First-principles data

crystal	symmetry	method	remark	result
Li4BaAs2	R-3m	SevenNet-l3i5 (machine-learned potential)	-	VRH shear modulus G 22.33 GPa; E_Hill 52.66 GPa; C11 64.81 GPa; C12 12.77 GPa; C13 7.35 GPa; C33 61.78 GPa
Hf2WSi2	P4/mbm	PET-OMat-S (machine-learned potential)	-	VRH shear modulus G 121.4 GPa; E_Hill 296.2 GPa; C11 354.1 GPa; C12 118.1 GPa; C13 100.3 GPa; C33 262.6 GPa
SrGeN2	I-42d	PET-OMat-S (machine-learned potential)	-	VRH shear modulus G 48.64 GPa; E_Hill 126.0 GPa; C11 240.4 GPa; C12 62.85 GPa; C13 78.17 GPa; C33 95.66 GPa
TaTi3Mo5	Cm	EAM (force field)	-	VRH shear modulus G 85.10 GPa; E_Hill 222.2 GPa; max. Γ phonon freq. (computed cell) 293.6 cm^-1; ΔH_mix relative to Ti4Mo5 (Fmmm) and Ta4Mo5 (Fmmm) 21.07 meV atom⁻¹; VRH Poisson's ratio 0.305; speed of sound (longitudinal, polycrystalline) 5.795 km s⁻¹
ordered Rb0.5Li0.5HCl2	I222	PET-MAD-S 1.6 (machine-learned potential)	-	VRH shear modulus G 7.27 GPa; E_Hill 18.73 GPa; VRH Poisson's ratio 0.289; speed of sound (longitudinal, polycrystalline) 3.396 km s⁻¹; isotropic aggregate VS 1.850 km s⁻¹; θD from elastic constants 215.7 K
ordered Zn0.2Cd0.8Se0.2S0.2Te0.6	Cm	Stillinger-Weber (force field)	-	VRH shear modulus G 24.32 GPa; E_Hill 62.94 GPa; max. Γ phonon freq. (computed cell) 391.2 cm^-1; ΔH_mix relative to ZnCd4Se2Te3 (Cm) and ZnCd4S2Te3 (Cm) 1.558 meV atom⁻¹; VRH Poisson's ratio 0.294; speed of sound (longitudinal, polycrystalline) 3.827 km s⁻¹
Ni6Co5Pt	Pm	EAM (force field)	-	VRH shear modulus G 69.42 GPa; E_Hill 184.8 GPa; max. Γ phonon freq. (computed cell) 310.8 cm^-1; ΔH_mix relative to NiPt (P2/m) and NiCo (P2/m) -14.68 meV atom⁻¹; VRH Poisson's ratio 0.331; speed of sound (longitudinal, polycrystalline) 5.146 km s⁻¹
ordered AgSn0.5Si1.5As3	P1	PBEsol	-	VRH shear modulus G 26.49 GPa; E_Hill 70.00 GPa; max. Γ phonon freq. (computed cell) 394.1 cm^-1; ΔH_mix relative to AgSn2As3 (Cc) and AgSi2As3 (Cc) 9.380 meV atom⁻¹; VRH Poisson's ratio 0.321; speed of sound (longitudinal, polycrystalline) 4.411 km s⁻¹
ordered Sr0.25Ca0.75Se	Imma	PET-OMat-S (machine-learned potential)	-	VRH shear modulus G 30.68 GPa; E_Hill 75.19 GPa; max. Γ phonon freq. (computed cell) 202.5 cm^-1; VRH Poisson's ratio 0.226; speed of sound (longitudinal, polycrystalline) 4.703 km s⁻¹; isotropic aggregate VS 2.800 km s⁻¹
Cr2MnZnF8	C2/m	MACE-MPA-0 (machine-learned potential)	not the ground state	VRH shear modulus G 33.71 GPa; E_Hill 89.07 GPa; VRH Poisson's ratio 0.321; speed of sound (longitudinal, polycrystalline) 5.735 km s⁻¹; isotropic aggregate VS 2.945 km s⁻¹; θD from elastic constants 413.5 K
Fe5CoNi4	P4/mmm	MEAM (force field)	-	VRH shear modulus G 68.20 GPa; E_Hill 182.3 GPa; C11 332.3 GPa; C12 84.59 GPa; C13 137.5 GPa; C33 291.3 GPa
V12Cr2FeRu	I4/mmm	PET-OMat-S (machine-learned potential)	-	VRH shear modulus G 52.25 GPa; E_Hill 144.2 GPa; max. Γ phonon freq. (computed cell) 307.1 cm^-1; VRH Poisson's ratio 0.380; speed of sound (longitudinal, polycrystalline) 6.193 km s⁻¹; isotropic aggregate VS 2.727 km s⁻¹